DFT results

Within HSE06, Ca$_2$MoO$_5$ (space group C2, No. 5) (at a pressure of 6 GPa) is found to have a lowest zone-centre optic mode frequency (negative when imaginary) of 164.2 cm-1.
Within r2SCAN+D3(BJ)-ATM, HgHfCl6 (space group R-3) (+1.5% uniaxial strain along [0001]) is found to have a lowest zone-centre optic mode frequency (negative when imaginary) of 44.67 cm-1, an orientationally averaged electronic relative permittivity ε$_r$,∞ of 4.139, a static refractive index n(0) averaged over directions of 2.035 and a linear birefringence (e-ray index minus o-ray index) of 0.066.